Computed values

Sr-Pd-Ag compound Sr2PdAg (R3m) by GGA-PBEsol → V/N 34 Å³ per atom